Computed values

tetragonal TiBa3O5 in I4/mcm was studied in r²SCAN, where its average ion-clamped dielectric constant equals 3.90.
Within r²SCAN, trigonal Mg2CaAs2 in P-3m1 is found to have a phonon frequency ω of the mode with the highest Raman intensity of 170 cm-1, a strongest Raman peak area as % of total spectral area of 46, an absolute Raman efficiency of the dominant peak of 630 ×10⁻⁹ per cm per sr, a Raman scattering efficiency dS/dΩ summed over all modes of 1400 ×10⁻⁹ per cm per sr and an average ion-clamped dielectric constant of 7.67.
Within r2SCAN+rVV10, rhombohedral HfP2S6 in R3 (temperature: 300 K) is found to have a phonon frequency below which 50% of the heat is carried of 40 cm-1 and a phonon frequency below which 90% of the heat is carried of 75 cm-1.
tetragonal MnZn4Te4Se in I-4 was studied in r2SCAN+rVV10 and PBEsol+U, where its frequency of the strongest IR mode equals 177 cm-1, its band strength A of the most intense IR absorption equals 441 km/mol, its sum of infrared (IR) band intensities equals 1442 km/mol and its maximum polar LO phonon wavenumber equals 220 cm-1.
Within r2SCAN + SOC, hole transport in monoclinic BeCdTe2 in Cm is found to have a Seebeck coefficient at 900 K and a carrier concentration of 1e+18 cm⁻³ of 584 uV/K, a Seebeck coefficient at 900 K and a carrier concentration of 1e+19 cm⁻³ of 389 uV/K, a Seebeck coefficient at 900 K and a carrier concentration of 1e+20 cm⁻³ of 213 uV/K and a Seebeck coefficient at 900 K and a carrier concentration of 1e+21 cm⁻³ of 89 uV/K.
Within r2SCAN and r2SCAN+rVV10, triclinic AlGaMgTeSe3 in P1 (remark: signs depend on the cell's orientation) is found to have a linear electro-optic coefficient r22 of -0.36 pm/V, a linear electro-optic coefficient r51 of -0.35 pm/V, a linear electro-optic coefficient r21 of -0.34 pm/V, a linear electro-optic coefficient r12 of -0.20 pm/V, a linear electro-optic coefficient r61 of -0.11 pm/V and a linear electro-optic coefficient r62 of 0.03 pm/V.
Within HSE06 + SOC, orthorhombic HfCuKS3 in Cmcm is found to have an intrinsic Seebeck coefficient at 900 K with DOS scattering of 339 uV/K.
moganite (SiO2) in C2/c was studied in r²SCAN, where its ε∞ equals 2.37, its lattice contribution to the static dielectric constant equals 2.03, its optical refractive index equals 1.54, its Δn equals 0.012, its reflectivity below the band gap equals 0.045 and its electronic part of the polarisability (αel) equals 2.85 Å³ per formula unit. When SiO2 (quartz, P3121) is measured, the refractive index is 1.543 (single crystal, at 755 nm) and the size of the birefringence is 0.0087 (single crystal, at 1053 nm). When SiO2 (α-quartz, P3121) is measured, the electronic permittivity is 2.4.